We ran r2SCAN+rVV10 on WCl$_5$ adsorbate on clean α-quartz SiO$_2$(0001), siloxane-terminated (coverage 0.70 × 10¹⁴ cm⁻², molecular state) and found that its minimum non-bonding separation of adsorbate W from surface O is 3.62 Å and its largest change in W–Cl bond distance upon adsorption is 0.008 Å.